Computed values

compound; space group; theory; computed band gap [eV]
monoclinic ZnCuSrF7; P21/c, No. 14; DFT-r2SCAN; 1.75